RPBE predicts that Pt on Co's site at the basal ⟨a⟩ edge dislocation in Co (P63/mmc) (Burgers vector 1/3⟨11-20⟩, line along ⟨1-100⟩, glide plane (0001), one defect per 8.7 Å of line) has a shortest interatomic distance to Pt at the core of 2.53 Å, a Löwdin Q(Pt), core site of -0.02 e, a Hirshfeld magnetic moment of Pt at the dislocation core of 0.32 μB, a lowest-energy site to core center distance of 4.3 Å and an excess Voronoi volume of the lowest-energy site, evaluated in the undecorated dislocation core of 6.7 %.